Calculations on C2H5N3O3 (Cc) (P = 2 GPa) with HSE06+BSE yield an E_b^exc of the direct-exciton ground state of 2.225 eV and a lowest dipole-allowed exciton energy of 3.717 eV.